{"formula": "LaO (lanthanum monoxide)", "sg": "I-43m, no. 217", "case": "(001)-oriented surface, 11.1 Å thick film", "xc": "r2SCAN", "average nearest-neighbour interatomic distance [Å]": 2.307, "extent of the slab's atomic coordinates along the surface normal [Å]": 8.678, "shortest interatomic distance [Å]": 2.278}
{"formula": "(11-20)-oriented ordered In0.25Ga0.75P0.75Sb0.25 surface", "sg": "P3m1, no. 156", "case": "10.1 Å thick film", "xc": "r2SCAN", "average nearest-neighbour interatomic distance [Å]": 2.398, "extent of the slab's atomic coordinates along the surface normal [Å]": 9.133, "shortest interatomic distance [Å]": 2.278}
{"formula": "(110)-oriented Ag3Al5 surface", "sg": "P4/mmm, no. 123", "case": "10.1 Å thick film", "xc": "r2SCAN", "average nearest-neighbour interatomic distance [Å]": 2.804, "extent of the slab's atomic coordinates along the surface normal [Å]": 8.127, "shortest interatomic distance [Å]": 2.784}
{"formula": "monoclinic CsSnCl3", "sg": "P21/c", "case": "(001) surface, 23.0 Å film", "xc": "PBEsol", "average nearest-neighbour interatomic distance [Å]": 2.731, "extent of the slab's atomic coordinates along the surface normal [Å]": 22.04, "shortest interatomic distance [Å]": 2.499}
{"formula": "(100)-oriented Y2Pd2In surface", "sg": "P4/mbm, no. 127", "case": "15.3 Å thick film", "xc": "r2SCAN", "average nearest-neighbour interatomic distance [Å]": 2.854, "extent of the slab's atomic coordinates along the surface normal [Å]": 13.84, "shortest interatomic distance [Å]": 2.791}
{"formula": "(10-10)-oriented HfAu2Al surface", "sg": "P63/mmc, no. 194", "case": "3.8 Å thick film", "xc": "r2SCAN", "average nearest-neighbour interatomic distance [Å]": 2.682, "extent of the slab's atomic coordinates along the surface normal [Å]": 3.109, "shortest interatomic distance [Å]": 2.655}
{"formula": "TiSnSe4", "sg": "P2/c, no. 13", "case": "two-dimensional (2D) nanosheet, layer number N = 1", "xc": "HSE06+D3", "average nearest-neighbour interatomic distance [Å]": 2.569, "thickness between the outermost atoms [Å]": 3.082, "a [Å]": 6.358, "cell length b [Å]": 7.473}
{"formula": "(10-10)-oriented Zr3Ir2RhGa3 surface", "sg": "P-62m, no. 189", "case": "6.2 Å thick film", "xc": "r2SCAN", "average nearest-neighbour interatomic distance [Å]": 2.606, "extent of the slab's atomic coordinates along the surface normal [Å]": 4.551, "shortest interatomic distance [Å]": 2.515}
{"formula": "(110)-oriented Mg3TaPd4 surface", "sg": "P4/mmm, no. 123", "case": "8.3 Å thick film", "xc": "r2SCAN", "average nearest-neighbour interatomic distance [Å]": 2.689, "extent of the slab's atomic coordinates along the surface normal [Å]": 6.769, "shortest interatomic distance [Å]": 2.628}
{"formula": "(10-10)-oriented Sr2CaAg6 surface", "sg": "P6/mmm, no. 191", "case": "7.1 Å thick film", "xc": "r2SCAN", "average nearest-neighbour interatomic distance [Å]": 2.898, "extent of the slab's atomic coordinates along the surface normal [Å]": 4.650, "shortest interatomic distance [Å]": 2.698}
{"formula": "Mg2GeO4", "sg": "Pbam", "case": "(010) surface, 9.0 Å film", "xc": "HSE06", "average nearest-neighbour interatomic distance [Å]": 1.903, "extent of the slab's atomic coordinates along the surface normal [Å]": 7.720, "shortest interatomic distance [Å]": 1.816}
{"formula": "PdAgSn2", "case": "(11-20) slab, about 10 Å thick, with bismuth in place of the outermost tin", "xc": "PBEsol", "average nearest-neighbour interatomic distance [Å]": 2.709, "thickness between the outermost atoms [Å]": 8.703, "substituent–host NN distance in the slab [Å]": 2.759}
{"formula": "MnNiF6", "sg": "R-3", "case": "(11-20) surface, 9.9 Å film", "xc": "r2SCAN", "average nearest-neighbour interatomic distance [Å]": 1.809, "extent of the slab's atomic coordinates along the surface normal [Å]": 9.746, "shortest interatomic distance [Å]": 1.718}
{"formula": "TaMoS3Se", "sg": "Pmc21", "case": "sheet, 1 layer", "xc": "r2SCAN+D3(BJ)", "average nearest-neighbour interatomic distance [Å]": 2.443, "thickness between the outermost atoms [Å]": 3.246, "a [Å]": 3.295, "cell length b [Å]": 5.712}
{"formula": "(010)-oriented TiV6Mo5 surface", "sg": "Cmmm, no. 65", "case": "6.5 Å thick film", "xc": "r2SCAN", "average nearest-neighbour interatomic distance [Å]": 2.601, "extent of the slab's atomic coordinates along the surface normal [Å]": 4.322, "shortest interatomic distance [Å]": 2.583}
{"formula": "Hf2CuGe", "sg": "P21/m", "case": "(110) surface, 9.0 Å film", "xc": "PBEsol", "average nearest-neighbour interatomic distance [Å]": 2.548, "extent of the slab's atomic coordinates along the surface normal [Å]": 8.433, "shortest interatomic distance [Å]": 2.397}
{"formula": "(0001)-oriented MgAg3In3 surface", "sg": "R-3, no. 148", "case": "11.1 Å thick film", "xc": "r2SCAN", "average nearest-neighbour interatomic distance [Å]": 2.875, "extent of the slab's atomic coordinates along the surface normal [Å]": 9.470, "shortest interatomic distance [Å]": 2.829}
{"formula": "(010)-oriented Sc4BBr3Cl2 surface", "sg": "C2/m, no. 12", "case": "5.4 Å thick film", "xc": "r2SCAN", "average nearest-neighbour interatomic distance [Å]": 2.444, "extent of the slab's atomic coordinates along the surface normal [Å]": 4.193, "shortest interatomic distance [Å]": 2.172}
{"formula": "PbBi2S4", "sg": "R-3m, no. 166", "case": "two-dimensional (2D) nanosheet, layer number N = 1", "xc": "r2SCAN+rVV10", "average nearest-neighbour interatomic distance [Å]": 2.820, "thickness between the outermost atoms [Å]": 10.09, "a [Å]": 4.052}
{"formula": "(001)-oriented Ti4CSb2 surface", "sg": "I4/mmm, no. 139", "case": "21.0 Å thick film", "xc": "r2SCAN", "average nearest-neighbour interatomic distance [Å]": 2.301, "extent of the slab's atomic coordinates along the surface normal [Å]": 18.58, "shortest interatomic distance [Å]": 2.009}
{"formula": "(100)-oriented TiNb2Si2 surface", "sg": "P4/mbm, no. 127", "case": "10.0 Å thick film", "xc": "r2SCAN", "average nearest-neighbour interatomic distance [Å]": 2.520, "extent of the slab's atomic coordinates along the surface normal [Å]": 8.591, "shortest interatomic distance [Å]": 2.412}
{"formula": "(100)-oriented YbMn2Ge2 surface", "sg": "I4/mmm, no. 139", "case": "3.9 Å thick film", "xc": "PBEsol", "average nearest-neighbour interatomic distance [Å]": 2.495, "extent of the slab's atomic coordinates along the surface normal [Å]": 2.580, "shortest interatomic distance [Å]": 2.381}
{"formula": "Nb4GeSe8", "sg": "F-43m", "case": "(001) surface, 10.4 Å film", "xc": "r2SCAN", "average nearest-neighbour interatomic distance [Å]": 2.473, "extent of the slab's atomic coordinates along the surface normal [Å]": 8.302, "shortest interatomic distance [Å]": 2.431}
{"formula": "ScNbO4 (scandium orthoniobate)", "sg": "C2/m, no. 12", "case": "(100)-oriented surface, 12.3 Å thick film", "xc": "HSE06", "average nearest-neighbour interatomic distance [Å]": 1.922, "extent of the slab's atomic coordinates along the surface normal [Å]": 10.82, "shortest interatomic distance [Å]": 1.785}
{"formula": "(11-20)-oriented PdNiAuIn2 surface", "sg": "P3m1, no. 156", "case": "8.7 Å thick film", "xc": "r2SCAN", "average nearest-neighbour interatomic distance [Å]": 2.636, "extent of the slab's atomic coordinates along the surface normal [Å]": 6.957, "shortest interatomic distance [Å]": 2.538}
{"formula": "NaAg2Cl3", "sg": "I4/mmm", "case": "(100) surface, 3.9 Å film", "xc": "HSE06", "average nearest-neighbour interatomic distance [Å]": 2.599, "extent of the slab's atomic coordinates along the surface normal [Å]": 2.335, "shortest interatomic distance [Å]": 2.594}
{"formula": "(100)-oriented Sc2MnGe2 surface", "sg": "P4/mbm, no. 127", "case": "13.0 Å thick film", "xc": "r2SCAN", "remark": "not the ground state", "average nearest-neighbour interatomic distance [Å]": 2.646, "extent of the slab's atomic coordinates along the surface normal [Å]": 12.17, "shortest interatomic distance [Å]": 2.553}
{"formula": "(11-20)-oriented MgAu2AgAl2 surface", "sg": "P-3m1, no. 164", "case": "9.0 Å thick film", "xc": "r2SCAN", "average nearest-neighbour interatomic distance [Å]": 2.686, "extent of the slab's atomic coordinates along the surface normal [Å]": 6.893, "shortest interatomic distance [Å]": 2.579}
{"formula": "(101)-oriented MgY8S4 surface", "sg": "I4/m, no. 87", "case": "11.0 Å thick film", "xc": "PBEsol", "average nearest-neighbour interatomic distance [Å]": 2.687, "extent of the slab's atomic coordinates along the surface normal [Å]": 9.930, "shortest interatomic distance [Å]": 2.595}
{"formula": "BaPdGeSi2", "sg": "I4mm", "case": "(100) surface, 4.4 Å film", "xc": "r2SCAN", "average nearest-neighbour interatomic distance [Å]": 2.626, "extent of the slab's atomic coordinates along the surface normal [Å]": 2.893, "shortest interatomic distance [Å]": 2.364}
{"formula": "(10-10)-oriented MgHfAs2 surface", "sg": "R-3m, no. 166", "case": "6.6 Å thick film", "xc": "PBEsol", "average nearest-neighbour interatomic distance [Å]": 2.575, "extent of the slab's atomic coordinates along the surface normal [Å]": 9.427, "shortest interatomic distance [Å]": 2.497}
{"formula": "CaPdAgZn", "sg": "R3m", "case": "(11-20) surface, 6.6 Å film", "xc": "r2SCAN", "average nearest-neighbour interatomic distance [Å]": 2.674, "extent of the slab's atomic coordinates along the surface normal [Å]": 4.516, "shortest interatomic distance [Å]": 2.498}